DFT results

Tl3Sn2TaS6 (C2/m) | r²SCAN+rVV10 | shortest Ta–S bond length 2.47 Å | shortest Sn–S bond length 2.79 Å | shortest Tl–S bond length 3.08 Å
Y₅Ag₂Si₂ (Cmce, #64) | r²SCAN | spectral width of the hyperbolic regime 0.00 eV | mean ε2 over 800–2500 nm (interband only, no Drude term) 29
SrMg₂Ag₄Al (R3̄m, #166) | r²SCAN | C11 105 GPa | C12 37.6 GPa | C13 33.4 GPa | C33 61.2 GPa | C44 18.1 GPa | C14 -11.8 GPa
PdPtAuSn (I4̄m2, #119) | r²SCAN | compression modulus 168 GPa
CsCaInS3 (Cmcm) | HSE06 | theoretical minimum direct band gap 3.07 eV | theoretical energy gap including spin-orbit interaction 3.06 eV
SrAu₂In₅ (Immm, #71) | r²SCAN | Sr-4d N(E_F) per eV per Sr atom 0.26 | Au-5d N(E_F) per eV per Au atom 0.078 | In-5s N(E_F) per eV per In atom 0.11 | In-5p N(E_F) per eV per In atom 0.29
NdNpO₄ (R3̄m, #166) | r²SCAN shifted to the HSE06 gap | n_∞ 2.26 | high-frequency dielectric constant 5.12 | refractive index n (λ = 589 nm) 2.39 | birefringence Δn at long wavelengths 0.047 | birefringence Δn at 589 nm 0.088 | energy at which direct absorption first reaches 1 per micrometre 2.62 eV
Sc₄SiSeS₂ (P2/m, #10) | r²SCAN | ρλ along the worst axis 22.7 ×10⁻¹⁶ Ω m²
La₃RhZn (C2/m, #12) | r²SCAN | spectral width of the hyperbolic regime 0.00 eV | mean ε2 over 800–2500 nm (interband only, no Drude term) 47
La₃Ni₂RhPt₆ (R3̄m, #166) | r²SCAN | largest sphere-integrated spin magnetic moment 0.53 μB
Mg₃Ag₃Ga₈ (Immm, #71) | r²SCAN | ε″ (interband, 3 eV) 16 | ε″ (interband, 5 eV) 3.6
RbPu₂F₈ (C2/m, #12) | r²SCAN+U | average Bader volume per Rb atom 24.3 Å^3 | average Bader volume per Pu atom 16.1 Å^3 | average Bader volume per F atom 14.5 Å^3
HfNb₂Fe (Cmcm, #63) | r²SCAN | magnetic polarization J 0.093 T | P(E_F) 17 %
Ba₇B₄S₁₃ (C2/c, #15) | r²SCAN+rVV10 | modulus of elasticity in shear 21.3 GPa | E 53.8 GPa | transverse contraction ratio 0.26 | ρ 3.84 g/cc | bulk modulus B 38.0 GPa | universal elastic anisotropy (A_U) 0.13
C₃₀H₂₈CuN₈O₆S₂ (P1̄, #2) | r²SCAN+rVV10 | copper electric field gradient (V_zz) -11.4 ×10²¹ V/m² | EFG asymmetry parameter η at the Cu site 0.34 | size of the Cu NMR quadrupolar coupling C_Q 60.7 MHz | position of the highest-frequency peak in the copper NQR spectrum 30.9 MHz | sulfur electric field gradient (V_zz) 20.5 ×10²¹ V/m² | EFG asymmetry parameter η at the S site 0.07
Ba3LaRhO6 (R-3c) | r²SCAN shifted to the HSE06 gap | energy at which direct absorption first reaches 1 per micrometre 3.62 eV | theoretical onset energy in excess of the band gap E_g 0.08 eV | energy at which direct absorption first reaches 10 per micrometre 5.16 eV | direct contribution to the absorption coefficient at 589 nm 0.00 per μm | maximum theoretical PV efficiency for a 0.5-micrometer-thick absorber (direct absorption only) 0.7 %